First-principles data

crystal & system & method & remark & result \\
\hline
In diffusion along the (10-11)[1-210] symmetric tilt grain boundary in hcp Ru & - & RPBE & the same calculation in r2SCAN missed its lab check & activation energy including any defect formation (along [1-210]) 3.30 eV; activation energy including any defect formation (along [10-1-2]) 3.99 eV; activation energy in the easiest direction minus the bulk's -1.14 eV; activation energy in the easiest direction minus the bulk's, plus the segregation energy -1.47 eV \\
Zn diffusion along the coincidence interface between Cu (111) and the (0001) face of β-Si₃N₄ & near-coincidence 9:1 cell, rotated through 0°, Si₃N₄ layer under -0.3% and -0.3% in-plane strain & RPBE & the same calculation in r2SCAN missed its lab check; an idealized interface & activation energy including any defect formation (along [-101]) 1.41 eV; activation energy including any defect formation (along [1-21]) 1.41 eV \\